Simulation summary

Within r2SCAN+rVV10, Cl6InNpTl (space group P42nm, No. 102) is found to have an electron effective mass of 33.00 m_e.
Within r2SCAN+rVV10, MgMnSe2 (space group Pna21, No. 33) is found to have a field gradient Vzz (Mg) of 0.088 ×10²¹ V/m², a field gradient's asymmetry (Mg) of 0.52, a quadrupole coupling size (Mg) of 0.424 MHz, a highest NQR line (Mg) of 0.121 MHz, a field gradient Vzz (Mn) of -0.067 ×10²¹ V/m² and a field gradient's asymmetry (Mn) of 0.25.